Crystal	Case	Theory	Remark	min E_seg vs. substitutional solute in bulk CoSi2 (E_seg < 0: segregation favored) [eV]
P substituting for Co at the Σ5 (310)[001] symmetric tilt grain boundary in fluorite CoSi2	one solute atom per 0.89 nm²	DFT-r2SCAN	not checked against measurements	-0.59